First-principles data

- Cd2MnS3 (space group P63mc, No. 186), biaxially strained by +2% in the (11-20) plane: r2SCAN meta-GGA (remark: not the ground state) magnetic moment 0.8 μB per atom
- Hf6NiGe2 (space group P-62m): DFT (PBEsol) formation energy from the elements -0.6 eV atom⁻¹
- InAsO2 (space group R-3m, No. 166): HSE06 hybrid DFT calculated energy band gap 0.0 eV
- HfNb2O7 (space group Pa-3, No. 205): PET-OMAD-S+D3(BJ) (machine-learned potential) (remark: without LO-TO splitting) top zone-centre optical mode 986 cm⁻¹